Computed values

* Co2NiSi3 in P-3m1: LDA density of states N(E) averaged over approximately E$_{F}$ ± 0.2 eV 0.454 states/eV per atom
* hexagonal SrZn$_{2}$ in P6$_{3}$/mmc, (10$\bar{1}$0) facet, thickness t = 10.0 Å: HSE density of states N(E) averaged over approximately E$_{F}$ ± 0.2 eV 0.545 states/eV per atom
* orthorhombic LaRhSi$_{2}$ in Cmcm: HSE12s+SOC density of states N(E) averaged over approximately E$_{F}$ ± 0.2 eV 0.400 states/eV per atom
* tetragonal MgIrGe in P4/nmm, (100) facet, thickness t = 10.2 Å: HSE density of states N(E) averaged over approximately E$_{F}$ ± 0.2 eV 0.272 states/eV per atom
* HfSTe in P3m1, sheet, 2 layers: rVV10 density of states N(E) averaged over approximately E$_{F}$ ± 0.2 eV 0.245 states/eV per atom
* Y3Se2 in R-3c, (11-20) surface, 13.7 Å film: HSE density of states N(E) averaged over approximately E$_{F}$ ± 0.2 eV 0.569 states/eV per atom
* B20 nickel monosilicide in P2$_{1}$3, (001) facet, thickness t = 11.2 Å: BLYP density of states N(E) averaged over approximately E$_{F}$ ± 0.2 eV 0.343 states/eV per atom
* WPt$_{3}$Ni, slab model of the (010) surface, ca. 14 Å thick, in the ordered crystal's own setting: optB86b-vdW density of states N(E) averaged over approximately E$_{F}$ ± 0.2 eV 0.904 states/eV per atom